reaction MoO2Br2(g) + H2(g) → Mo(s) + O2(g) + 2 HBr(g) by r2SCAN+rVV10//rev-vdW-DF2 (remark: this method missed its lab check, putting depositions too far uphill) => ΔE_el for the reaction 5.43 eV, Gibbs reaction energy at 200 °C, all gases at 1 bar each 4.74 eV, Gibbs reaction energy at 300 °C, all gases at 1 bar each 4.61 eV, Gibbs reaction energy at 400 °C, all gases at 1 bar each 4.48 eV